Calculated properties

trigonal HfZr₂Ge₂ in No. 156 by r2SCAN => enthalpy of formation -0.31 eV/atom